DFT results

B3LYP-D4/C-PCM with 12 explicit outer waters run on [Ni(C10H12N2O8)(OH)]³⁻ dissolved in water, octahedral, triplet, ligand bound by 2 amine N and 3 carboxyl O; ligand, in any protonation state: ethylenediaminetetraacetate finished: Ni–O(ligand carboxyl) bond distance (mean) = 2.093 Å, d_av(Ni–N_amine) = 2.168 Å, ⟨r(Ni–O_OH)⟩ = 2.020 Å, number of H-bonds donated by the solute to the outer waters = 1, number of H-bonds accepted from outer-shell waters = 12